First-principles data

When LiMg$_3$Ga$_3$ in C2/m is calculated with DFT-r2SCAN, the magnetization M is 0.00 μB/atom.
When AlSiP$_3$ in Pnma is calculated with DFT-r2SCAN, the magnetization M is 0.00 μB/atom.
When Ca3AsP2 in P-62m is calculated with HSE06+D3, the magnetization M is 0.00 μB/atom.
We ran DFT-r2SCAN on NiAs-type ScTe and found that its magnetization M is 0.00 μB/atom.